First-principles data

Within LAK ΔSCF on r2SCAN geometries, an O atom (neighbours Zn at 1.86 Å (which has 3 O), In at 2.19 Å (5 O), In at 2.28 Å (5 O), In at 2.47 Å (6 O); 3.86 Å from the defect) at an O vacancy (charge 0; the missing O was bonded to 3 In and 1 Ga; nearest metals In at 1.5 Å, In at 1.9 Å, Ga at 2.4 Å, In at 2.8 Å and Zn at 3.2 Å) in a-InGaZnO (In:Ga:Zn = 2:1:1) (remark: not checked against measurements; a learned potential made the glass; includes a lasting rearrangement of the glass) is found to have an O 1s binding energy relative to the average for oxygen in the defect-free film of 0.32 eV.
Within LAK ΔSCF on r2SCAN geometries, an O atom (neighbours Ga at 1.85 Å (which has 4 O), Ga at 1.86 Å (4 O), Ga at 1.88 Å (4 O)) in Ga2O3 (amorphous) (sample 2, generated by quenching, no defect introduced) (remark: not checked against measurements; a learned potential made the glass) is found to have an O 1s binding energy relative to the average for oxygen in the defect-free film of 0.38 eV.
Within PBEsol ΔSCF on HSE06 geometries, an added O atom (bonded to 2 Si at 1.60 Å with an angle of 136°; 6.1 Å into the amorphous SiO2 from the interface) at interstitial O (charge 0; 6.2 Å into the amorphous SiO2 from the interface) in a stack of o-HfO2(100) on a-SiO2 (remark: atoms' shifts narrowly missed their lab check; one small model of the interface; includes this model's interface dipole) is found to have a core-level O 1s binding-energy shift (relative to the mean line inside the orthorhombic HfO2 without the defect) of 2.01 eV, an initial-state part of the O 1s shift (relative to the mean line inside the orthorhombic HfO2 without the defect) of 0.29 eV and a final-state part of the O 1s CLS vs. the mean line in the interior of defect-free o-HfO2 of 1.72 eV.
Within r2SCAN ΔSCF, a pair made of N replacing O and a H interstitial defect in m-hafnium dioxide (charge +2, on the O site with 3 Hf at 2.04 to 2.14 Å, atom: O with 1 N at 1.49 Å and 3 Hf at 2.21 to 2.26 Å, 1.5 Å from the defect) (remark: such values missed their lab check) is found to have an O 1s core-level shift relative to the same site in the perfect crystal of 2.92 eV, an O 1s core-level shift with respect to the site-averaged pristine bulk value of 2.68 eV, an initial-state contribution to the O 1s core-level shift relative to the same site in the perfect crystal of 2.81 eV and a ΔEB(O 1s) due to final-state effects (vs. the same site in the pristine host) of 0.11 eV.
Hg replacing Ga in indium gallium zinc oxide in P2/m, monoclinic (Ga and Zn ordered in rows, charge -1, atom: O with 1 Ga at 1.83 Å, 2 Zn at 1.92 to 2.12 Å and 1 Hg at 2.27 Å, 2.3 Å from the defect) was studied in HSE06 ΔSCF on r2SCAN geometries (remark: such values missed their lab check), where its O 1s core-level shift relative to the same site in the perfect crystal equals -1.00 eV and its O 1s core-level shift with respect to the site-averaged pristine bulk value equals -0.73 eV.
An O atom (neighbours In at 2.14 Å (which has 7 O), In at 2.15 Å (5 O), In at 2.21 Å (6 O), In at 2.41 Å (6 O); 2.91 Å from the defect) at an O vacancy holding two H (charge 0; as two H on metals; the missing O was bonded to 4 In; nearest metals In at 2.1 Å, In at 2.2 Å, In at 2.6 Å, In at 2.6 Å and In at 3.5 Å) in amorphous ternary oxide containing indium and gallium in a mole ratio of 2 to 1 was studied in HSE06 ΔSCF on r2SCAN geometries (remark: not checked against measurements; a learned potential made the glass), where its O 1s binding energy relative to the average for oxygen in the defect-free film equals -0.29 eV.
An O atom (in C5H7O2; bonded to C, and to Al of the surface; O-C 1.37 Å, O-surface Al 1.75 Å) of reacted acetylacetone (enol) (split into C5H7O2 (on Al and N) and H (on N)) on bare AlN(10-10) surface (surface concentration Γ = 1.08 nm⁻²) was studied in HSE06 ΔSCF on r2SCAN+rVV10 geometries (remark: not checked against measurements; other products may be lower), where its ΔBE(O 1s) relative to gas-phase acacH (O bonded to C) equals -1.36 eV.
An O atom (in Cl3H2HfO3Zr; bonded to H and Hf; accepting an H bond from O) of the adsorbed product of the step Hf-O-H* + ZrCl4 → Hf-O-ZrCl3* + HCl (earlier: HfCl4 binds at O-H and loses Cl as HCl, then H2O replaces the grafted group's Cl with OH, releasing HCl (three times)) on (101) surface of α-cristobalite SiO2 with a single-silanol density of 4.9 nm⁻² (surface concentration Γ = 0.61 nm⁻²) was studied in PBEsol ΔSCF on r2SCAN+rVV10 geometries (remark: not checked against measurements; the product may have lower forms), where its O 1s chemical shift referenced to the oxygen atom bonded to 2 H in the free H2O molecule equals -1.71 eV.
An O atom (bonded to C, and to Al of the surface) of intact adsorbed CF3COOH on bare NiAl(110) surface (surface concentration Γ = 1.08 nm⁻²) was studied in r2SCAN ΔSCF on r2SCAN+rVV10 geometries (remark: not checked against measurements), where its chemical shift of the oxygen 1s binding energy relative to oxygen bonded to carbon in CF3COOH vapour, corrected by adding the work function of the adsorbate-free surface equals -3.84 eV, its initial-state O 1s chemical shift referenced to C-bonded O in the free CF3COOH molecule, after adding the surface's pre-adsorption work function equals -0.45 eV and its core-hole screening part of the O 1s CLS relative to O bonded to C in an isolated CF3COOH molecule, with the pre-adsorption surface work function added to the binding energy equals -3.39 eV.
Within PBEsol ΔSCF on r2SCAN+rVV10 geometries, an O atom (bonded to Ru) of intact adsorbed RuO4 on adsorbate-free Ru(0001) (surface concentration Γ = 0.99 nm⁻²) (remark: not checked against measurements; partly dissociated, with a bond stretched by over 18%; at best metastable, as a reacted form is lower) is found to have a chemical shift of the oxygen 1s binding energy relative to oxygen bonded to ruthenium in RuO4 vapour, corrected by adding the work function of the adsorbate-free surface of -4.77 eV.
Within HSE06 ΔSCF, an O atom (bonded to 4 Zr at 2.10 to 2.25 Å; 5.0 Å into the amorphous ZrO2 from the SiO2/ZrO2 interface nearest the channel's upper face) in a stack of ZrO2/SiO2 on Si(001) (remark: atoms' shifts narrowly missed their lab check; one small model of the interface; includes this model's interface dipole) is found to have an O 1s CLS (ref. mean BE inside a-SiO2 on the upper channel surface) of -1.24 eV.
An O atom (of a hydroxyl; neighbours Zn at 1.98 Å (which has 4 O), Zn at 2.00 Å (4 O), Zn at 2.13 Å (4 O); H at 0.968 Å; 0.97 Å from the defect) at interstitial H (charge +1; as a hydroxyl; nearest metals Zn at 2.5 Å, Zn at 2.5 Å, Zn at 2.6 Å, Zn at 2.7 Å and Zn at 2.8 Å) in amorphous In-Zn oxide (In:Zn = 1:5) was studied in LAK ΔSCF on r2SCAN geometries (remark: a learned potential made the glass; includes a lasting rearrangement of the glass; without the cell's charged background, about 0.2 eV higher per unit of positive charge), where its O 1s binding energy relative to the average for oxygen in the defect-free film equals 2.64 eV.
An O atom (of a hydroxyl; neighbours In at 2.27 Å (which has 6 O), In at 2.31 Å (5 O), In at 2.41 Å (5 O); H at 0.979 Å; 0.98 Å from the defect) at interstitial H (charge -1; as a hydroxyl; nearest metals In at 2.6 Å, In at 2.7 Å, In at 2.7 Å, Zn at 2.9 Å and Zn at 3.1 Å) in amorphous ternary oxide containing indium and zinc in a mole ratio of 1 to 1 was studied in LAK ΔSCF on r2SCAN geometries (remark: a learned potential made the glass; metals trap two of the electrons, and in HSE06 such forms are almost never as stable as charge +1; includes a lasting rearrangement of the glass; without the cell's charged background, about 0.2 eV higher per unit of positive charge), where its O 1s binding energy relative to the average for oxygen in the defect-free film equals 1.80 eV.
Within LAK ΔSCF on r2SCAN geometries, an O atom (of a hydroxyl; neighbours Zn at 1.96 Å (which has 4 O), In at 2.10 Å (5 O); H at 0.975 Å; 0.97 Å from the defect) at interstitial H (charge -1; as a hydroxyl; nearest metals Zn at 2.4 Å, Zn at 2.5 Å, In at 2.5 Å, In at 2.9 Å and In at 3.3 Å) in a-InGaZnO (In:Ga:Zn = 5:1:3) (remark: a learned potential made the glass; it may ionize in a larger cell; metals trap two of the electrons, and in HSE06 such forms are almost never as stable as charge +1; includes a lasting rearrangement of the glass; without the cell's charged background, about 0.2 eV higher per unit of positive charge) is found to have an O 1s binding energy relative to the average for oxygen in the defect-free film of 2.14 eV.
An O atom (bonded to 2 Si at 1.60 to 1.66 Å with an angle of 150°; 3.7 Å from the defect's centre; 0.9 Å into the amorphous SiO2 from the interface) at a Si dangling bond (backed by three Si, a centre of the Pb family) (charge -1; 0.3 Å into the Si from the interface) in a stack of SiO2 on (111) silicon was studied in PBEsol ΔSCF on HSE06 geometries (remark: atoms' shifts narrowly missed their lab check; one small model of the interface), where its O 1s core-electron binding energy shift (ΔCEBE), zeroed at the interior average of the amorphous SiO2 film without the defect equals -1.28 eV, its initial-state contribution to the O 1s core-level shift relative to the mean line position inside defect-free amorphous SiO2 equals -0.24 eV and its core-hole relaxation contribution to the O 1s chemical shift vs. the defect-free a-SiO2 interior average equals -1.04 eV.
Within PBEsol ΔSCF on r2SCAN+rVV10 geometries, an O atom (bonded to Mo, and to 3 Mo of the surface) of intact adsorbed MoO2Cl2 on adsorbate-free Mo(110) (surface concentration Γ = 0.89 nm⁻²) (remark: not checked against measurements; partly dissociated, with a bond stretched by over 18%; at best metastable, as a reacted form is lower) is found to have a chemical shift of the oxygen 1s binding energy relative to oxygen bonded to molybdenum in MoO2Cl2 vapour, corrected by adding the work function of the adsorbate-free surface of -2.62 eV.